Computed values

Ga-Zn-O in the amorphous phase (Ga:Zn at. ratio 5:1), O atom (bonded to 2 Ga and 1 Zn; 2.79 Å from the defect) at an O vacancy holding one H (charge -1; as H on metal; the missing O was bonded to 3 Ga; nearest metals Ga at 1.8 Å, Ga at 1.8 Å, Ga at 2.5 Å, Ga at 3.4 Å and Ga at 3.7 Å) by LAK on r2SCAN geometries (remark: such values missed their lab check; a learned potential made the glass; metals trap two of the electrons) → nuclear quadrupole coupling constant C_Q of ¹⁷O 5.63 MHz
In-Ga-O in the amorphous phase (In:Ga at. ratio 1:5), O atom (bonded to 3 Ga at 1.88 to 1.91 Å) (the higher in coupling of 2 such), defect-free quenched configuration #5 by r2SCAN (remark: such values missed their lab check; a learned potential made the glass) → nuclear quadrupole coupling constant C_Q of ¹⁷O 6.54 MHz, EFG tensor asymmetry 0.21